Simulation summary

SiPN3 in Amm2 by PBE0@PBE => theoretical Eg (direct) 3.625 eV
Sc2Se2Te in I-4m2 by GW (G₀W₀@PBE) (remark: doubtful: the step to a band edge, which was taken from another method's bands, may not hold here) => theoretical Eg (direct) 1.231 eV
ordered Sn0.2Si0.8C in P3m1, -0.75% isotropic strain within the (0001) plane by DFT-PBEsol => theoretical Eg (direct) 2.291 eV
ordered Sc0.5In0.5N in P4/mmm by DFT-PBEsol => theoretical Eg (direct) 0.875 eV